## CH3CHCH2* → CH2CHCH2* + H* on Rh(111) precovered with 4.0 CH3C/nm², supercell area of 1.01 nm²
harmonic transition-state theory on rev-vdW-DF2 results
remark: this method missed its lab check on clean surfaces' barriers
log10(kf/s⁻¹) at 200 °C: 9.9
log10(kf/s⁻¹) at 300 °C: 10.4
log10(kf/s⁻¹) at 400 °C: 10.7
log10 of the reverse rate coefficient in s⁻¹ per surface site at 300 °C, for unit coverages of the reacting species: 5.2

## the gas-phase dissociative electron attachment e⁻ + AlCl(OMe) → AlCl⁻ + OCH3
CCSD(T)//ωB97X-D3(BJ) results
remark: not checked against measurements
thermochemical reaction threshold ΔE(0 K): 2.70 eV

## c-C(CHCH2)CCHCHCH/Ru(10-15)
rev-vdW-DF2 results
remark: this method missed its lab check
formation energy referenced to gas-phase CH4 and H2: 5.05 eV

## MoOBr4(ads) → MoOBr3(ads) + Br(ads) on hexagonal MoSi2(10-11) (Si termination)
r²SCAN+rVV10//rev-vdW-DF2 results
remark: this method puts whole depositions too far uphill; the surface itself rearranges
reaction energy for separately adsorbed reactants and products: -0.98 eV

## Hf(NEt2)4 adsorbed on β-Si3N4(0001) with 6.0 NH2 and 6.0 NH per nm², adsorbed as the whole molecule, 0.67 per square nanometre
r²SCAN+rVV10 results
remark: not checked against measurements
electronic adsorption energy ΔE_ads, exothermic negative: -1.01 eV

## amorphous In-Ga oxide (In:Ga = 1:1), Ga atom (with a share of the trapped electrons; neighbours O at 1.86, 1.88 and 1.89 Å; nearest metal Ga at 2.45 Å; 1.58 Å from the defect) at an O vacancy (charge 0; the missing O was bonded to 1 In and 2 Ga; nearest metals Ga at 1.4 Å, Ga at 1.6 Å, In at 2.6 Å, In at 3.8 Å and In at 3.9 Å)
r2SCAN results
remark: not checked against measurements; a learned potential made the glass; with the core hole its sign may differ
initial-state contribution to the Ga 1s binding energy shift from the average over Ga atoms in the defect-free film: -0.02 eV
change in the atom's initial-state Ga 1s binding energy on introducing the defect: 0.37 eV

## amorphous Ga-Zn-O (Ga:Zn = 5:1)
r2SCAN results
remark: a learned potential made the glass
fraction of Ga atoms with coordination number 4: 60 %
fraction of Ga atoms with coordination number 5: 38 %
fraction of Ga atoms with coordination number 6: 2 %

## amorphous MoO3 surface bearing 4.1 OH groups per square nanometer, a model of the native oxide on Mo metal, reaction OH* + EtOH → OEt* + H2O (EtOH = ethanol), surface cell area 1.46 nm²
rev-vdW-DF2//r²SCAN+rVV10 results
remark: r2SCAN+rVV10 missed its lab check on barriers; one patch of a glass that a learned potential made
activation energy from the adsorbed state: 0.93 eV
TS energy relative to separated reactants: -0.17 eV

## amorphous In-Ga-Zn oxide (In:Ga:Zn = 2:3:1), Ga atom (bonded to 4 O; 3.87 Å from the defect) at interstitial H (charge -1; as H on metal; nearest metals In at 1.8 Å, Ga at 1.8 Å, Zn at 2.8 Å, Ga at 3.0 Å and In at 3.1 Å)
HSE06 on r²SCAN geometries results
remark: such values missed their lab check; a learned potential made the glass; usually not the lowest form at this charge
⁷¹Ga QCC (C_Q): 6.4 MHz

## bond-switch-generated a-SiO2 of normal density, reaction Si-O + HF → Si-F + H-O of one molecule with one Si-O bond, for one 1.62 Å Si–O bond chosen for its low-energy transition state, attacked Si coordinated by 4 O, leaving O by 2 Si, Si–O–Si angle 122°
PBE0-D3(BJ) on r²SCAN+rVV10 geometries results
remark: the glass is a bond-switching model
calculated zone-center band gap of the bare supercell before adding the molecule: 8.31 eV
calculated Γ–Γ gap of the periodic cell at the reactant-complex geometry: 8.29 eV

## polar orthorhombic Hf0.5Zr0.5O2 (space group Pca2_1) with 6.25% of the cations replaced by Al and 6.25% by Ta, σ = 0, Hf14Zr14Al2Ta2O64 SQS (one configuration), lowest path found for P reversal of 32 f.u., no constraint on the path
r²SCAN+rVV10 results
cell volume per cation at the saddle point: 33.34 Å3
calculated bandgap (at the transition state): 4.36 eV

## reaction of HF with Si(CH3)(NH2)2–NHSiH3 (model compound for SiCN) that cleaves the Si–N linkage in aqueous solution, 3 added explicit waters, c(etchant) = 1 mol/L, along the associative path
ωB97M-V/SMD//B3LYP-D4 results
remark: this method missed its lab check; probably overstates the barrier, as another protonated group would leave first; ωB97M-V's Si-N barriers are far below those from measured etch rates
Gibbs free energy of activation ΔG‡ at 25 °C for the greatest climb from the reactants or any previously reached minimum (whether or not on the path): 66.3 kJ mol⁻¹
log10 of the per-bond transition state theory rate in s⁻¹ at 25 °C in 1 M etchant: 1.2
log_10 of the second-order transition-state theory rate constant per bond in M⁻¹ s⁻¹ (25 °C, dilute limit): 8.6

## 3C-silicon carbide, Ca_{Si}
r2SCAN results
remark: the spin is unsure
local magnetic moment on the Ca atom in charge state -1, within its PAW sphere: 0.07 Bohr magnetons

## Ge(100)-p(2×2) + 12.5 F/nm², adsorbed on the bare buckled-dimer surface, 1.28 nm² supercell
r²SCAN+rVV10 results
remark: a rebuilt layer, which a real surface needn't reach; from a provisional projection
F-Ge ICOHP (avg.), added F attached to 2 Ge: -3.59 eV
mean BO(F–Ge) by ICOBI, added F bonded to 2 Ge: 0.32

## gaseous Co(dmap)2, dmap: 1-dimethylamino-2-propoxo
PBE0-D3(BJ) results
energy of the quartet relative to the doublet: 11.3 kJ/mol

## non-crystalline Si4O5N2, one NH3 molecule, at one cell's bottleneck, in a ring of 7 Si, 2 N and 5 O atoms, centred 1.79 Å from the nearest atom of the undisturbed glass, closest contact N to Si 1.80 Å, at the transition state
r²SCAN+rVV10 results
remark: a learned potential made the glass; bonds of the glass change
QTAIM charge of the molecule: 0.01 e
r_max (longest bond in the molecule): 1.025 Å
largest shift in position of a host atom: 0.56 Å
host strain energy: 2.47 eV